Simulation summary

In experiments on unstrained Ga0.2In0.8P (alloy, F-43m), the band gap is 1.54 eV (single crystal, 300 K, direct, absorption).
Q: What does HSE06 give for In$_{4}$GaP$_{5}$ (indium gallium phosphide) (space group I-4) (-4.5% uniaxial strain parallel to [100])?
A: The computed band gap is 1.45 eV.

Experiment gives ZnO (F-43m) a band gap of 3.27 eV (zinc blende).
Q: What does AK13 give for zinc(II) oxide (space group F-43m)?
A: The computed band gap is 1.82 eV.